formula & space group & system & method & remark & E$_{form}$ [eV] \\
\hline
monoclinic In$_{7}$GaAs$_{5}$Sb$_{3}$ & Pm, #6 & neutral As-on-Sb antisite defect (AsSb) (site 2 of 3), 32-site supercell, all Δμ = 0 relative to the elemental phases & optB88-vdW & doubtful: it includes the strain energy of another functional's geometry & -0.40 \\